First-principles data

With r²SCAN+rVV10, we obtain for the Zr₂YO₅Cl(100) surface (P2₁/c, #14) a specific surface energy of 0.21 J/m^2.
With the learned potential PET-MAD, at its own relaxed structure and not DFT's, we obtain for Ta₈KBSe₄ (I-4, #82) a MLIP-relaxed volume of 22.43 Å³/atom, an E_f (MLIP energies, MLIP-relaxed geometries) of -0.379 eV/atom and a ML-potential decomposition energy (negative if stable, all structures relaxed with the same potential) of 332 meV/atom.